Simulation summary

GAM run on Pb5STe4 in C2/m, (100) surface, 12.9 Å film (remark: doubtful: it includes the strain energy of another functional's geometry) finished: γ_surf = 0.12 J m-2
r2SCAN+D3(BJ) run on Ti2Mo3Si3 (100) in Ibam, orthorhombic, 9.6 Å thick layer finished: γ_surf = 3.27 J m-2
r2SCAN run on Y3PSb2 in I4/mmm, (100) surface, 6.3 Å film finished: γ_surf = 1.26 J m-2
vdW-DF-cx run on Ta2Nb in I4/mmm, (100) surface, 8.2 Å film (remark: doubtful: it includes the strain energy of another functional's geometry) finished: γ_surf = 2.94 J m-2
PET-MAD-S 1.6 (machine-learned potential) run on ordered Hg0.8Zn0.2Se0.4Te0.6 (11-20) in R3m, rhombohedral, 4.4 Å thick layer finished: γ_surf = 0.14 J m-2
PET-OMat-S (machine-learned potential) run on PdAu2Sn2 (001) in C2/c, monoclinic, 13.1 Å thick layer finished: γ_surf = 0.66 J m-2
PBEsol run on TiPt2Zn2 in C2/m, (001) surface, 13.3 Å film finished: γ_surf = 1.50 J m-2
PBEsol run on PtCuAl (11-20) in P-3m1, trigonal, 4.2 Å thick layer finished: γ_surf = 1.61 J m-2
r2SCAN+SOC run on Hf2RuSi2 in P4/mbm, (100) surface, 9.4 Å film (remark: doubtful: it includes the strain energy of another functional's geometry) finished: γ_surf = 2.45 J m-2
HSE06 run on rutile-type SiO2 (001), 9.4 Å thick layer finished: γ_surf = 2.86 J m-2; vs observed: SiO2 (amorphous, fused silica): mean surface energy 0.3 J/m² (approximate, solid-vapour)
r2SCAN+SOC run on LaPdSn2 (100) in Cmcm, orthorhombic, 11.2 Å thick layer (remark: doubtful: it includes the strain energy of another functional's geometry) finished: γ_surf = 1.00 J m-2
PBEsol run on MnRhPtAl (110) in F-43m, cubic, 8.6 Å thick layer finished: γ_surf = 1.87 J m-2